Computed values

compound	symmetry	theory	atomic volume [Å3/atom]
tetragonal potassium tetrafluoropalladate(II)	P4/mmm	rev-vdW-DF2	18.5